When an ordered monolayer of the phosphonic acid C18H39O3P (R-PO(OH)2 → RPO3H* + ½ H2, R = octadecyl) on bare Rh(111) substrate (1-molecule cell, 3.22 molecules/nm²) is calculated with optB88-vdW on rev-vdW-DF2 geometries (remark: not checked against measurements; noisy by about 0.05 eV), the φ (uncoated substrate) is 5.46 eV.

When an ordered monolayer of the phosphonic acid C18H39O3P (R-PO(OH)2 → RPO3* + H2, R = octadecyl) on bare Al(111) (3.63 molecules per nm², 1 per cell) is calculated with BEEF-vdW on rev-vdW-DF2 geometries (remark: not checked against measurements), the φ (uncoated substrate) is 4.29 eV.

When an ordered monolayer of the carboxylic acid C8H8O2 (R-COOH → RCOO* + ½ H2, R = benzyl) on bare Ir(111) substrate (2-molecule cell, 4.49 molecules/nm²) is calculated with r2SCAN+rVV10 on rev-vdW-DF2 geometries (remark: not checked against measurements), the φ (uncoated substrate) is 5.64 eV.